HSE06 gives Cs2SnBrClI2 in C2/m a calculated band gap of 1.88 eV.
MACE-MPA-0 (machine-learned potential) gives a neutral Ir-on-Ti antisite (Ir_Ti) in Co4Ir2TaTi in Pmm2 (32-atom cell, from the pure elements) a defect formation energy of 2.68 eV.
PBEsol gives the (111) surface of YbTl3 in Pm-3m (8.2 Å film) an electron work function of 3.67 eV.
HSE06 predicts that the (100) surface of GaAl2BN4 in I-4 (10.6 Å film) (remark: doubtful: a missing or small moment may come from starting with too little spin, or none) has an ionization potential of 6.19 eV.
PBEsol gives the (101) surface of Ba5Zn4Ga in P4/mmm (11.7 Å film) a surface energy per unit area of 0.66 J/m².
SCAN+rVV10 predicts that a neutral Ta vacancy (V_Ta) (next to 5 Si, 4 Ta and 6 Ti) in Ta5Ti5Si6 in Amm2 (32-atom cell) has a mean density of states in a window of roughly ±0.4 eV centred on E_F of 0.639 states/eV per atom.
GAM gives CoSc2SiGe(010) in C2/m (3.9 Å film) an electron work function of 3.67 eV.
r²SCAN gives CdMgSSe in Pm an average electron effective mass of 0.20 m_e.
r2SCAN+D4 gives La2RbCsO4 in P-6m2 an average electron effective mass of 0.64 m_e.
r²SCAN predicts that a neutral Cr vacancy (site 2 of 2) in MnCr2GeSe6 in R3 (30-atom cell, from the pure elements) has a defect formation energy of 2.49 eV.
PBEsol predicts that the (001) surface of marcasite-type NiSe2 in Pnnm (9.1 Å film) has a surface energy per unit area of 0.62 J/m².
PBEsol gives Pb3S2I2 in C2/m a volume of 33.8 Å^3/atom.
PBEsol predicts that Co2PdGe2(100) in P4/mbm (13.6 Å film) has a surface energy per unit area of 2.03 J/m².
HSE06 gives the (111) surface of Y2FeGa6 in Fm-3m (4.9 Å film) (remark: doubtful) a spin polarization P close to the Fermi level of 45.13 %.
PBEsol gives the (100) surface of TiFe2Al5 in I4/mmm (5.9 Å film) a surface energy per unit area of 2.10 J/m².
SevenNet-0 (machine-learned potential) predicts that a neutral Zr self-interstitial (Zr_i) in Ti2ZrBa3O9 in Amm2 (30-atom cell, from the pure elements) has a defect formation energy of 5.66 eV.
PBEsol+DMFT predicts that a neutral Ag vacancy (V_Ag) (site 1 of 2) in Ag3Au12Ti in P4/mmm (32-atom cell) has a largest paramagnetic-state d-shell local moment at long times of 0.860 μB and a largest unscreened (instantaneous) d-shell local moment of 1.780 μB.
rMS-RPBEl gives Hf incorporated on the Ca sublattice (Hf_Ca) in Y3Ca in P63/mmc (1 in 6) (remark: doubtful: it includes the strain energy of another functional's geometry) a substitutional energy of -0.12 eV.
PET-OMat-S (machine-learned potential) predicts that Co2Fe8Si(001) in C2/m (11.9 Å film) has a surface energy per unit area of 2.79 J/m².
HSE06 predicts that Ag incorporated on the Zn sublattice (Ag_Zn) (site 2 of 5) in Zn7NiCa2 in C222 (1 in 21) (remark: doubtful) has a mean density of states in a window of roughly ±0.4 eV centred on E_F of 0.358 states/eV per atom.
PBEsol predicts that Ca substituting for Ag (site 4 of 4) in Ag4CdGe2S7 in Cc (1 in 8) has a substitutional energy of -2.65 eV.
r2SCAN+SOC predicts that Cu4Ta5Ge4(101) in I4/m (3.4 Å film) has an electron work function of 4.30 eV.
PBEsol+SOC predicts that CoFeLa2O6 in R-3 has a maximum local spin moment of 3.556 μB and a magnitude of the largest atomic orbital magnetic moment of 0.052 μB.
PBEsol gives a neutral Ga vacancy (V_Ga) (site 2 of 2) in Ga2NiRh4Mn in P4/mmm (32-atom cell) an average outward breathing displacement of the defect's nearest neighbours of -0.057 Å and a maximum atomic displacement in the host lattice of 0.057 Å.